HSE06 predicts that the ordered Mg₀.₂₅Cd₀.₂₅Zn₀.₅Te(112̄0) surface (space group R3m, #160) (8.8 Å thick layer) has an IP of 5.9 eV.

PBEsol gives Li₂MnTeO₆ (space group C2, #5) a wavenumber of the lowest-lying optical phonon at the Brillouin zone centre (negative if imaginary) of -52.67 cm⁻¹.